First-principles data

formula & symmetry & method & formation energy [eV per atom] \\
\hline
thallium manganese tin bromide (Tl$_3$Mn$_2$SnBr$_9$) & P$\bar{3}$m1 & r2SCAN+U+rVV10 & -0.99 \\